First-principles data

TiO2(B) (space group C2/m), N substituting for O (site 3 of 4), 12.5% N
functional: GGA-PBEsol
net spin moment of the cell: 1 μB
largest spin moment on one atom: 0.272 μB

TiSiC$_{2}$ (space group P3m1, #156), Sb$_\text{Si}$ (site 1 of 2), substitution level 1/8
functional: HSE
remark: doubtful
net spin moment of the cell: 0.500 μB
largest spin moment on one atom: 0.056 μB

CaCuF$_{4}$ (space group I4/mcm, #140), V$_\text{F}^{×}$, supercell size: 24 atoms
functional: revPBE+D3
net spin moment of the cell: 3 μB
largest spin moment on one atom: 0.621 μB

α-cristobalite-like CO$_{2}$, B$_\text{C}$, 12.5% B doping
functional: GGA-PBE
remark: doubtful: the moment doesn't fit the electron count, so bands are partly filled on this k-mesh
net spin moment of the cell: 0.660 μB
largest spin moment on one atom: 0.055 μB

Cd2SnGeO6 (space group R3), Bi substituting for Ge, 1 in 4
functional: MS2
remark: doubtful
net spin moment of the cell: 0.481 μB
largest spin moment on one atom: 0.065 μB

ordered Ge$_{0.0625}$Si$_{0.9375}$ (space group P3m1, #156), Si$_\text{i}^{×}$, supercell size: 48 atoms
functional: GGA-PBEsol
remark: doubtful
net spin moment of the cell: 0.398 μB
largest spin moment on one atom: 0.043 μB

BaMn$_{2}$Sb$_{2}$ (space group I4/mmm, #139), V$_\text{Ba}^{×}$, supercell size: 25 atoms
functional: r²SCAN
net spin moment of the cell: 0.000 μB
largest spin moment on one atom: 4.130 μB

SbNbO$_{4}$ (space group Pna2$_{1}$, #33), Sn$_\text{Sb}$, 25% Sn doping
functional: WC
net spin moment of the cell: 0.992 μB
largest spin moment on one atom: 0.246 μB

Mg$_{4}$Ta$_{2}$Se$_{9}$ (space group P$\bar{3}$c1, #165), V$_\text{Mg}^{×}$ (site 1 of 2), supercell size: 30 atoms
functional: LAK
remark: doubtful: the moment doesn't fit the electron count, so bands are partly filled on this k-mesh
net spin moment of the cell: 1.114 μB
largest spin moment on one atom: 0.104 μB

NaLiNb$_{2}$O$_{6}$ (space group R3, #146), Li$_\text{Nb}^{×}$ (site 1 of 2), supercell size: 40 atoms
functional: DFT-LDA
net spin moment of the cell: 4 μB
largest spin moment on one atom: 0.649 μB

MoSSe (space group P$\bar{6}$m2, #187), V$_\text{Mo}^{×}$ (next to 6 S), supercell size: 24 atoms
functional: revPBE
remark: doubtful: the moment doesn't fit the electron count, so bands are partly filled on this k-mesh
net spin moment of the cell: 1.811 μB
largest spin moment on one atom: 0.255 μB

PbI2 (space group P63mc), neutral Pb vacancy (site 1 of 2), 36-atom cell
functional: PBE+D3(BJ)
remark: doubtful
net spin moment of the cell: 0.136 μB
largest spin moment on one atom: 0.014 μB

TaNbO5 (space group Pmc21), N substituting for O (next to 1 Nb and 2 Ta), 1 in 20
functional: rSCAN
net spin moment of the cell: 1 μB
largest spin moment on one atom: 0.538 μB

CrF$_{3}$ (space group R$\bar{3}$c, #167), H$_\text{i}^{×}$, supercell size: 32 atoms
functional: SCAN
net spin moment of the cell: 25 μB
largest spin moment on one atom: 3.043 μB

ordered RuGe$_{0.75}$Si$_{0.25}$ (space group R3, #146), Co$_\text{Ru}$ (next to 6 Ge, 6 Ru and 1 Si), substitution level 1/16
functional: DFT-LDA
net spin moment of the cell: 1.013 μB
largest spin moment on one atom: 0.646 μB

ZnAl$_{2}$Se$_{4}$ (space group I$\bar{4}$, #82), V$_\text{Zn}^{×}$, supercell size: 35 atoms
functional: r²SCAN
net spin moment of the cell: 2 μB
largest spin moment on one atom: 0.202 μB